Calculated properties

formula	symmetry	system	method	result	lab value
half-Heusler lithium zinc arsenide	F-43m	(110) facet, 8.3 Å film	HISS+SOC	calculated smallest valence-to-conduction band gap at the same k-point 1.972 eV	bulk LiZnAs (F-43m): band gap 1.51 eV
ordered Hf₀.₅Ti₀.₅As₀.₅P₀.₅	P-3m1	As-site Ge, 1 in 8	HSE06	substitution energy E_sub 1.16 eV	-
calcium magnesium germanide CaMgGe	Pnma	-	PBEsol	calculated E_gap (HOMO-LUMO) 0.000 eV	-
Nb₄Mo₃Ni intermetallic	Pmmm	-	PBEsol	DOS near EF (about ±0.4 eV) 0.842 states/eV per atom	-